First-principles data

aluminum nitride, (Li_Al + Mg_Al) complex, charge -1, spin 1, about Cs symmetry, nucleus: Al with 4 N at 1.85 to 1.91 Å, 1.85 Å from the atom with the most spin, mean of 2 alike
functional: PBEsol on HSE06 geometries
remark: the isotropic part lacks core polarization
²⁷Al Fermi contact coupling A_iso: -11.4 MHz
²⁷Al dipolar hyperfine coupling b (A_∥ = a_iso + 2b): 0.64 MHz

θ-alumina (C2/m), (Mg_Al + Si_Al) complex, charge -1, spin 1/2, on the Al site with 4 O at a mean 1.77 Å and the Al site with 6 O at a mean 1.93 Å, about C1 symmetry, nucleus: Al with 6 O at 1.82 to 2.05 Å, 3.31 Å from the atom with the most spin
functional: r²SCAN on HSE06 geometries
remark: this charge is never the stable one; the isotropic part lacks core polarization
²⁷Al Fermi contact coupling A_iso: 77.5 MHz
²⁷Al dipolar hyperfine coupling b (A_∥ = a_iso + 2b): 3.59 MHz